| Crystal | Space group | Method | Remark | Highest zone-center phonon frequency [cm⁻¹] |
|---|---|---|---|---|
| LaIr2Ga2 | I4/mmm | SevenNet-l3i5 (machine-learned potential) | without LO-TO splitting | 222 |
| YTaGa intermetallic | P4/nmm | HISS | without LO-TO splitting | 212 |
| Pd6SiSb | P4/mmm | MACE-MPA-0 (machine-learned potential) | without LO-TO splitting | 224 |
| As1 Ga5 N3 P1 | R3m | PET-MAD-S 1.6 (machine-learned potential) | without LO-TO splitting | 663 |
| Sc<sub>2</sub>W intermetallic | I4/mmm | PET-MAD-S 1.6 (machine-learned potential) | without LO-TO splitting | 261 |
| LaCrB4 | #65 | PET-OMat-S (machine-learned potential) | without LO-TO splitting | 894 |
| rubidium palladium sulfide (Rb<sub>2</sub>PdS<sub>2</sub>) | Cmc2<sub>1</sub> | DFT-PBEsol | without LO-TO splitting | 324 |
| cesium yttrium thallium sulfide (CsY<sub>2</sub>TlS<sub>4</sub>) | P-6m2 | SG4 | without LO-TO splitting | 305 |